According to GGA-PBE, ordered CdS0.2Se0.4Te0.4 [No. 160] (-4.5% equibiaxial strain in (0001), other strain components zero) has a strain energy of 44.29 meV atom⁻¹ and a mean biaxial stress (tension positive) of -5.225 GPa.

At the PET-MAD-S 1.6 (machine-learned potential) level, Mo2Ru2CP3 [P3m1] (+2.25% biaxial strain in the (0001) plane, other dimensions held) shows a strain energy of 17.99 meV atom⁻¹ and a mean biaxial stress (tension positive) of 9.165 GPa.

At the PET-OMAD-S (machine-learned potential) level, chalcopyrite N2NaP [No. 122] ((001) plane strained biaxially by -2.4%) shows a strain energy of 8.293 meV atom⁻¹ and a mean biaxial stress (tension positive) of -5.043 GPa.

According to PET-OMat-S (machine-learned potential), CrWB2 [Amm2] (+2.4% biaxial strain in the (100) plane, other dimensions held) has a strain energy of 21.89 meV atom⁻¹ and a mean biaxial stress (tension positive) of 14.66 GPa.

According to LDA, lead(II) oxide [No. 31] ((010) plane strained biaxially by -0.8%) (remark: doubtful) has a strain energy of 1.201 meV atom⁻¹ and a mean biaxial stress (tension positive) of -1.373 GPa.

According to PBE+rVV10L, ordered SnS0.5Se0.5 [No. 25] (+2% equibiaxial strain in (001), other strain components zero) has a strain energy of 7.353 meV atom⁻¹ and a mean biaxial stress (tension positive) of 2.200 GPa.

According to GGA-PBEsol, AgAuTe [No. 63] (ε_[001] = -1.5%, uniaxial) has a strain energy of 0.465 meV atom⁻¹ and a uniaxial stress (+ tensile, − compressive) of -0.362 GPa.

According to PET-OMAD-S (machine-learned potential), an atomically thin sheet of CuO2Sn (under an in-plane biaxial strain of +1.5%) has a strain energy of 5.170 meV atom⁻¹ and an average in-plane stress (tensile positive) of 1.484 N/m.